Computed values

hydroxylated rutile SnO2(110) (OH_t 4.7 nm⁻², OH_br 4.7 nm⁻²), surface Sn atom (bonded to 5 O, and to O of the adsorbate; 1.9 Å below the adsorbate-free surface's top heavy atom) beside the adsorbed product of the step OH* + AcOH → OAc* + H2O, coverage 0.78 per nm² / PBEsol ΔSCF on r2SCAN+rVV10 geometries (remark: its lab check passed, but had no case like this; the product may have lower forms) / tin 3d5/2 core-electron binding energy shift (ΔCEBE) from the same level in the substrate: 0.23 eV
Cu(111) (clean surface), Sn atom (bonded to 4 O, and to Cu of the surface) of intact adsorbed Sn(OMe)4, coverage 1.14 per nm² / r2SCAN ΔSCF on r2SCAN+rVV10 geometries (remark: not checked against measurements; partly dissociated, with a bond stretched by over 18%) / core-level Sn 3d5/2 binding-energy shift (relative to Sn bonded to 4 O in gaseous Sn(OMe)4, after adding the adsorbate-free surface's work function): -2.51 eV / initial-state part of the Sn 3d5/2 shift (relative to Sn bonded to 4 O in gaseous Sn(OMe)4, after adding the adsorbate-free surface's work function): 0.21 eV / final-state (screening) part of the Sn 3d5/2 shift (relative to Sn bonded to 4 O in gaseous Sn(OMe)4, after adding the adsorbate-free surface's work function): -2.72 eV
Co(0001) (clean surface), Sn atom (bonded to 3 Co of the surface) of reacted SnCl4 (split into Sn (on Co) and 4 × Cl (on Co)), coverage 1.19 per nm² / RPBE ΔSCF on r2SCAN+rVV10 geometries (remark: not checked against measurements; other products may be lower) / shift in Sn 3d5/2 core ionisation energy (binding energy plus adsorbate-free surface work function) relative to tin attached to 4 Cl in SnCl4 gas: -5.14 eV